Formula	Symmetry	Case	Functional	Remark	Result
Ti	P63/mmc	randomly placed interstitial O atoms, 3.1 per 100 lattice sites	DFT (PBEsol)	-	density 4.77 g/cm³; volume change from the perfect crystal with as many sites (uncertain by 0.5 points or more) 0.7 %
Si-doped polar orthorhombic (Pca2_1) HfO2 with Si on 6.25% of the cation sites and uncompensated vacancies on 1.56% of the O sites	-	zero stress, one Hf30Si2O63 special quasirandom structure (SQS)	r²SCAN+rVV10	-	density 10.183 g/cm³; effective polar phonon frequency 301 cm-1
amorphous phase of AuAl2	-	melt-and-quench method	DFT (PBEsol)	a learned potential made the glass	density 7.86 g/cm³; volume change from the Fm-3m crystal with as many atoms (uncertain by 0.5 points or more) -1.8 %
Nb/N co-substituted polar orthorhombic ZrO2, Nb at 6.25% of the cation sublattice and N at 3.12% of the anion sublattice	-	zero stress, one Zr30Nb2O62N2 special quasirandom structure (SQS)	r²SCAN+rVV10	-	density 6.053 g/cm³; effective polar phonon frequency 305 cm-1
tetragonal (P42/nmc) ZrO2 with Al on 3.12% of the cation sites, Gd on 3.12% of the cation sites and compensating vacancies on 1.56% of the O sites	-	stress-free, one quasi-random Zr30AlGdO63 cell	r²SCAN+rVV10	-	density 6.068 g/cm³; effective polar phonon frequency 223 cm-1
C-doped tetragonal ZrO2 (P42/nmc) with 3.12% of the cation sites substituted	-	zero stress, one Zr31CO64 special quasirandom structure (SQS)	r²SCAN+rVV10	-	density 5.973 g/cm³
Al,Ge-codoped polar orthorhombic (Pca2_1) Hf0.5Zr0.5O2 with Al on 12.5% and Ge on 6.25% of the cation sites and compensating vacancies on 3.12% of the O sites	-	zero stress, one Hf13Zr13Al4Ge2O62 special quasirandom structure (SQS)	r²SCAN+rVV10	the polar phase is strongly distorted	density 7.451 g/cm³; effective polar phonon frequency 298 cm-1
Y-substituted polar orthorhombic HfO2 with Y on 6.25% of cation sites and 1.56% of the O sites vacant to compensate it	-	(111) thin film under -1% biaxial strain, one quasirandom Hf30Y2O63 supercell	r²SCAN+rVV10	-	density 10.244 g/cm³; effective polar phonon frequency 313 cm-1
monoclinic ZrO2, space group P21/c, doped with gadolinium (6.25% of cation sites) and containing 1.56% compensating oxygen vacancies	-	+1% biaxial strain relative to the polar phase's (001) plane, lowest-energy orientation for this phase, one Zr30Gd2O63 SQS cell	r²SCAN+rVV10	-	density 5.897 g/cm³; effective polar phonon frequency 336 cm-1
polar orthorhombic (Pca21) HfO2 with Ti on 18.8% of the cation sites	-	stress-free, one quasi-random Hf26Ti6O64 cell	r²SCAN+rVV10	-	density 9.560 g/cm³; effective polar phonon frequency 285 cm-1
monoclinic (P21/c) Hf0.5Zr0.5O2 with Sn on 18.8% of the cation sites	-	stress-free, one quasi-random Hf13Zr13Sn6O64 cell	r²SCAN+rVV10	-	density 7.808 g/cm³; effective polar phonon frequency 332 cm-1
wurtzite GaN with 25% Sb on the cation sublattice	-	zero stress, one Ga36Sb12N48 special quasirandom structure (SQS)	r²SCAN+rVV10	-	density 6.387 g/cm³; effective polar phonon frequency (perpendicular to c) 331 cm-1; effective polar phonon frequency (along c) 400 cm-1